DFT results

compound; case; theory; remark; transition level above valence band of 4H-SiC (+2/+1) [eV]
an O vacancy near the interface of SiO2 on the polar faces of 4H-SiC (model 3); 4.4 Å into the amorphous SiO2 from interface 2, the C face, (000-1), of 4H-SiC against SiO2, at a site bonded to 2 Si; HISS; "one site in one model; a metastable level in HSE06; the same calculation in HSE06 missed its lab check"; 0.85